At the r2SCAN level, orthorhombic Pr2SiO4Te shows a theoretical density of 6.34 g cm⁻³ and an E_hull (compound itself excluded from the hull) of -37 meV per atom. In the lab, Pr2SiO4Te (β, monoclinic) shows a density of 5.981 g/cm³ (single crystal, calculated from X-ray cell). According to r2SCAN, AlPt4Fe3 (P4/mmm) has a magnetization M of 1.35 μ_B/atom. According to HSE06, In3Sc5Mg4S16 (P1) has a calculated bandgap of 1.86 eV. According to r²SCAN+D4, Bi2O3 (P2/c) (orbitals: Bi O) has an energy cost of exfoliation per unit area (ΔE_exf) of 27.2 meV/Å^2, a Bi s-orbital character of the VBM in the freestanding monolayer of 9 %, a Bi p-projected share of the highest occupied states of the isolated monolayer of 18 %, an O s-orbital character of the VBM in the freestanding monolayer of 1 %, an O p-projected share of the highest occupied states of the isolated monolayer of 71 % and a Bi s-projected share of the lowest unoccupied states of the isolated monolayer of 10 %. At the r2SCAN level, Sc3Hf2TiC4 (C2/m) shows a volume per atom of 14.8 Å3/atom. At the r²SCAN+rVV10 level, Na3AlTe3 (Pnma) shows a heat of formation of -0.96 eV per atom. According to r2SCAN, PdMgTe (F-43m) has an elastic shear modulus of 24 GPa and an E of 66 GPa. At the HSE06 level, IrAl5Ga2O12 (R3) shows a magnetization M of 0.00 μ_B/atom. According to HSE06, Ba6WH6O6 (R-3) has a calculated minimum direct band gap of 3.70 eV. According to r2SCAN, AlPdO4(100) surface (I4_1md) has a surface energy σ of 1.06 J/m2. According to r²SCAN+rVV10, BeBaTe2 (I4/mcm) has a calculated bandgap of 0.97 eV. At the r2SCAN level, Pd2Y(311) surface (Fd-3m) shows a surface energy σ of 1.42 J/m2. According to r²SCAN+rVV10, Ga4ZnCo2Ge(110) surface (Pm) (nonmagnetic calculation) (remark: perhaps lowered by a distortion) has a surface energy σ of 1.36 J/m2. According to optB86b-vdW, BiPt (Pmma) has a magnetization M of 0.00 μ_B/atom. At the r²SCANh level, InAlSb2 (P-4m2) shows a volume per atom of 31.9 Å3/atom. According to r²SCAN+rVV10, ordered RuAs0.5P0.5 (P2_1/m) has a bulk modulus of 206 GPa. According to HSE06+D3, TlIn11Si12Se36 (P321) has a heat of formation of -0.58 eV per atom. According to r2SCAN, Mn4As3Te (Cmmm) has an elastic shear modulus of 39 GPa and an E of 98 GPa. At the r2SCAN level, La5Si3(0001) surface (P6_3/mcm) (alternative slab cut) shows a surface energy σ of 0.81 J/m2. According to HSE06, Nb3Sb2Te5 (I-43m) has a calculated minimum direct band gap of 1.50 eV and a calculated electronic band gap E_g with SOC included of 1.17 eV. According to r²SCANh, Ag24OS7Br8 (P-1) has a heat of formation of -0.27 eV per atom. According to r²SCAN+rVV10, LaAlN2 (Pmmn) has a volume per atom of 13.1 Å3/atom. At the the study of doping limits (r²SCAN+rVV10, against HSE06's band edges) level, Mg3Si2Se6 (P-31c) shows a p-type doping limit relative to the valence band maximum of 0.82 eV, an n-type dopability limit below the conduction-band minimum (CBM) of 1.39 eV and a lower of the n-type and p-type doping limits of 0.82 eV. At the r²SCAN+rVV10 level, Ga4Y4Ba (Pmmn) shows a theoretical density of 5.12 g cm⁻³, an E_hull (compound itself excluded from the hull) of 36 meV per atom, an atomization energy per atom of 4.18 eV per atom and a total DOS at the Fermi energy of 0.56 per eV per atom.